Computed values

Compound  Space group  experimental value  Method  Remark  Result
monoclinic MnCs₂O₄  Cc  -  r2SCAN+U  -  nearest-neighbour bond length d(Mn–O) 1.64 Å; nearest-neighbour bond length d(Cs–O) 2.95 Å
Zr2Pt2InSb  I-42d  -  r2SCAN shifted to the HSE06 gap  -  ordinary index no at 589 nm (E ⊥ c) 5.30; refractive index for 589 nm light polarised parallel to the c-axis 5.53
trigonal ordered Cs₀.₅K₁.₅ZnH₄  P3̄m1  -  DFT-r2SCAN  -  mean Bader atomic volume of cesium 40.8 Å^3; mean Bader atomic volume of potassium 23.0 Å^3; mean Bader atomic volume of zinc 18.2 Å^3; mean Bader atomic volume of hydrogen 13.9 Å^3
rhombohedral Al₃Ag₂  R3̄m  -  DFT-r2SCAN  -  N_4d(EF) of Ag in states/(eV·Ag atom) 0.056; N_3p(EF) of Al in states/(eV·Al atom) 0.21
monoclinic Sc₆Sb₃As₂Se  C2/m  -  DFT-r2SCAN  -  shear modulus 50.3 GPa; Young's modulus of elasticity 125 GPa; negative ratio of transverse to axial strain 0.24; theoretical density 5.23 g/cm3; bulk modulus 79.3 GPa; AU 0.52
InCl2  Pnna  InCl2 (phase not stated): refractive index = 1.726  r2SCAN+rVV10 shifted to the HSE06 gap  -  refractive index for 589 nm light polarised parallel to the a-axis 2.00; b-axis refractive index at 589 nm 1.94; refractive index for 589 nm light polarised parallel to the c-axis 1.95
tetragonal Ac₄SiS₃  I4/mmm  -  r2SCAN+rVV10  -  Si-site Vzz -0.89 ×10²¹ V/m²; ηQ(Si) 0.00
monoclinic TcCs₂F₇  C2/c  -  DFT-r2SCAN  -  magnitude of e²qQ/h at the Tc site 40.7 MHz; highest NQR transition frequency for Tc 6.75 MHz
orthorhombic ZnCs₂GeS₄  Fddd  -  r2SCAN+rVV10  -  V/N 30.1 A^3/atom
SrCo3Si7  R-3c  -  DFT-r2SCAN  -  interband part of Im ε(ω) at a photon energy of 3 eV 22; interband part of Im ε(ω) at a photon energy of 5 eV 16
V2Ir3Pt3  Pm  -  DFT-r2SCAN  -  E_f -0.47 eV/atom
orthorhombic Ga₅InSc₆  Immm  -  DFT-r2SCAN  -  bulk elastic modulus 81 GPa
MgRh2Si  Fm-3m  -  DFT-r2SCAN  -  bulk elastic modulus 201 GPa
Re2O7  P212121  cohesive energy = 5.2299 eV per atom (rhombic, 0 K), density = 6.1 g/cm³ (298 K), formation enthalpy = -1250 kJ/mol (298 K)  r2SCAN+rVV10  -  ΔE_hull 0.0 meV atom⁻¹; crystal binding energy relative to isolated atoms 5.64 eV/atom; theoretical density 6.46 g/cm3; heat of formation with spin-orbit effects included -1.629 eV/atom
orthorhombic AlCo₂B₂  Cmmm  -  DFT-r2SCAN  -  average QTAIM charge of Co -0.39 e; average QTAIM charge of Al 1.85 e; average QTAIM charge of B -0.53 e
Rb3ScNb2O8  P-3m1  -  DFT-r2SCAN  -  Sc-site Vzz -0.43 ×10²¹ V/m²; ηQ(Sc) 0.00; magnitude of e²qQ/h at the Sc site 2.31 MHz; highest NQR transition frequency for Sc 0.495 MHz; Nb-site Vzz -2.52 ×10²¹ V/m²; ηQ(Nb) 0.00
tetragonal SnFeZnO₄  P4₁22  -  r2SCAN+U  -  valence-band hole effective mass within the ab plane 8.0 m0; hole effective mass along c 4.8 m0
monoclinic CuY₂S₄  P2₁/c  -  DFT-r2SCAN  -  elastic constant C44 19.2 GPa; elastic constant C55 20.0 GPa; elastic constant C66 36.3 GPa; elastic constant C15 0.0 GPa; elastic constant C25 15.4 GPa; elastic constant C35 14.2 GPa
tetragonal Na₂KAsS₄  I4̄2m  -  r2SCAN+rVV10  -  magnitude of e²qQ/h at the Na site 3.94 MHz; highest NQR transition frequency for Na 1.97 MHz; As-site Vzz 0.70 ×10²¹ V/m²; ηQ(As) 0.00; magnitude of e²qQ/h at the As site 5.25 MHz; highest NQR transition frequency for As 2.63 MHz
hexagonal Zn₂CoZr₆  P6̄2m  -  DFT-r2SCAN  -  reflectivity (450 nm) 54 %; reflectivity (550 nm) 56 %; reflectivity (633 nm) 58 %; reflectivity (650 nm) 57 %
tetragonal Y₂YbS₄  I4̄2d  -  DFT-r2SCAN  -  average QTAIM charge of Yb 1.57 e; average QTAIM charge of Y 2.00 e; average QTAIM charge of S -1.39 e
monoclinic PuPbNa₂Te₄  P2/m  -  r2SCAN+rVV10  -  electron effective mass for density of states calculations 9.1 m0; CB effective density of states at 300 K 6.9e+20 cm^-3; splitting between the lowest CB and the next like-spin CB 0.01 eV; effective hole mass 0.62 m0; m*_DOS,h 0.77 m0; effective valence band density of states (300 K) 1.7e+19 cm^-3
tetragonal In₄PtRh₃  I4/mmm  -  DFT-r2SCAN  -  hyperbolic bandwidth 0.00 eV; average interband ε₂ between 800 and 2500 nm 16
RaInIO6  P312  -  DFT-r2SCAN  -  band gap Eg neglecting spin-orbit coupling (r2SCAN) 2.82 eV
cubic Laves phase Ir₂Ho  -  -  DFT-r2SCAN  4f levels left out  calculated band gap with SOC 0.00 eV
AgMn2S4  Fd-3m  -  DFT-r2SCAN  -  Re εr at 633 nm wavelength 3.4; absorptive part ε2 of the complex permittivity for 633 nm light 6.9
triclinic Ga₂InAg₆  P1̄  -  DFT-r2SCAN  -  hyperbolic bandwidth 0.00 eV; average interband ε₂ between 800 and 2500 nm 55
triclinic FeSb₂F₈  P1̄  -  r2SCAN+U+rVV10  -  maximum sphere-projected spin moment 3.45 Bohr magnetons
orthorhombic MgCs₂Se₂  Ibam  -  r2SCAN+rVV10  -  shear modulus 5.2 GPa; Young's modulus of elasticity 14.4 GPa; negative ratio of transverse to axial strain 0.39; theoretical density 4.07 g/cm3; bulk modulus 21.8 GPa; AU 14
Ba3InRuIrO9  P63mc  -  DFT-r2SCAN  -  bulk elastic modulus 128 GPa
monoclinic TiNaI₄  P2/m  -  r2SCAN+U+rVV10  -  in-plane effective mass of holes 3.1 m0; m*_DOS,h 5.2 m0; effective valence band density of states (300 K) 3e+20 cm^-3; spacing between the uppermost valence band and the next one of like spin 0.00 eV; energy separation between the spin-up and spin-down valence-band maxima 0.03 eV
tetragonal Zn₅Cu₃Sr₂  P4̄m2  -  DFT-r2SCAN  -  Cu–Cu nearest-neighbor distance 2.47 Å; nearest-neighbour bond length d(Cu–Zn) 2.47 Å; Zn–Zn nearest-neighbor distance 2.57 Å; nearest-neighbour bond length d(Sr–Cu) 3.27 Å